First-principles data

| Formula | Space group | Case | Theory | Result |
|---|---|---|---|---|
| SrCa3S4 | Pm-3m | - | PBE | ΔE_mix vs. Fm-3m SrS and Fm-3m CaS 23.71 meV/atom |
| delafossite CuAlO2 | R-3m | - | rigid-ion Morse (force field) | lowest optical phonon frequency at Γ (imaginary shown as negative) -83.14 cm-1 |
| Ga2AlAs3 | Imm2 | - | PBE0@PBE | calculated direct band gap 2.324 eV |
| zinc blende BeTe | - | -0.5% uniaxial strain along [111] | PBE+SOC | CBM effective mass 0.36 m_e |